With PBEsol+U, we obtain for Zn substituting for B in B2Te5 (I4/m) (25% Zn) (remark: doubtful: the k-points may have missed a band edge, or a crossing of bands) a calculated widest gap near the Fermi level of 0.726 eV.
With DFT (LDA), we obtain for a neutral Te vacancy (site 1 of 5) in Sb4Te5Se (P1) (30-atom cell, from the pure elements) (remark: doubtful: it includes the strain energy of another functional's geometry) a formation energy of 1.40 eV.
With DFT-PBE, we obtain for SiS2O6 (P21/c) a formation energy of -1.53 eV/atom.
Calculations on the (10-10) surface of wurtzite AlSb (P63mc) (11.3 Å film) with SCAN (remark: doubtful: it includes the strain energy of another functional's geometry) yield a surface energy of 0.60 J/m2.
Calculations on ordered Hf0.5Zr0.5Se2 (#10) with PET-OMat-S+D3(BJ) (machine-learned potential) yield a bulk modulus of 41 GPa.
Calculations on ordered Ge2Sn0.5Si0.5N4 (#1) with GLLB-SC (remark: doubtful) yield a hole mass (harmonic mean over directions) of 1.485 m_e.
Calculations on neutral interstitial S (S_i) in ordered Mg0.75Zn0.25S0.5Te0.5 (#35) (32-atom host supercell) with HSE06@PBE yield a calculated widest gap near the Fermi level of 2.577 eV and a calculated gap between filled and empty levels of 2.577 eV.
Calculations on In-site Zn (ZnIn) in ordered In0.5Ga0.5S (#186) (1 of 8 replaced) with PBE+D3(BJ) yield a lattice constant a of 3.726 Å, a lattice constant c of 15.54 Å, a mean distance from the doped site to its 4 nearest neighbours of 2.368 Å and a change in volume per atom of -1.779 %.
With DFT (r2SCAN), we obtain for O-site P (PO) in SrHfCO (#160) (1 of 7 replaced) (remark: doubtful) a net spin moment of the cell of 0.481 μB and a largest spin moment on one atom of 0.060 μB.
With DFT (r2SCAN), we obtain for the (010) surface of PbCd4S5 (C2/m) (5.8 Å film) an electron affinity of 4.67 eV.
Calculations on Bi2SSeTe (#160) with PBE+D3(BJ) (remark: doubtful: the gap is so narrow that the bands may be inverted) yield an electron effective mass of 0.14 m_e.
Calculations on Fe2CoNi (P4/mmm) with MACE-MPA-0 (machine-learned potential) yield an elastic constant C44 of 126.3 GPa.
With DFT-PBEsol, we obtain for the (001) surface plane of RuCoGeSi (#4) (film thickness 14.1 Å) a magnetic moment of 0.21 μB/atom.
Calculations on a neutral Mo antisite on the W site (MoW) in ordered W0.5Mo0.5Si2 (#67) (36-atom host supercell) with DFT (r2SCAN) yield a density of states within about 0.4 eV of the Fermi level of 0.090 states/eV per atom.
With PBE+D3(BJ), we obtain for Sn-site Sb (SbSn) (site 2 of 4) in ordered Sn0.4Si0.1Ge0.5 (#44) (dopant: Sb, 12.5%) a density of states within about 0.4 eV of the Fermi level of 0.181 states/eV per atom.
With PET-OMAD-S (machine-learned potential), we obtain for the (100) surface plane of MgZnHgTe3 (#44) (film thickness 6.7 Å) a surface energy of 0.28 J/m2.
With DFT-PBEsol, we obtain for a neutral Sc monovacancy (VSc) in ScInO3 (#155) (40-atom host supercell) a net spin moment of the cell of 2.999 μB and a largest spin moment on one atom of 0.346 μB.
Calculations on the (100) surface plane of Ga2AlSb3 (#119) (film thickness 8.8 Å) with HSE06@PBE yield an ionization potential of 4.95 eV.
With DFT-PBE, we obtain for ScAlO3 (#12) a formation energy of -3.19 eV/atom.
With DFT-PBE, we obtain for Fe3Co2Ni (#164) a lattice constant a of 4.020 Å and a lattice constant c of 4.934 Å.
With rev-vdW-DF2, we obtain for an atomically thin sheet of ordered SnS1.5Se0.5 (#6) (1 monolayer) (remark: doubtful) an electron affinity of 5.76 eV.
With DFT-PBE, we obtain for the (001) surface plane of TaB (#225) (film thickness 11.5 Å) a density of states within about 0.2 eV of the Fermi level of 0.234 states/eV per atom.
With RPBE, we obtain for a neutral Cu interstitial (Cu_i) in ordered Sn0.375Ge0.625 (#38) (32-site supercell, μ_Ge at the Ge-rich limit) (remark: doubtful: it includes the strain energy of another functional's geometry) a formation energy of 1.70 eV.
Calculations on a neutral S monovacancy (VS) (next to 1 Mo and 2 W) in a sheet of ordered Mo0.5W0.5S2 (36-atom host supercell) with DFT-PBE yield a calculated widest gap near the Fermi level of 1.244 eV and a calculated gap between filled and empty levels of 1.244 eV.